crystal & theory & equilibrium charge state at midgap [e] \\
\hline
CH-for-S substitution in a suspended 2H-MoS$_{2}$ monolayer & rev-vdW-DF2 & -1 \\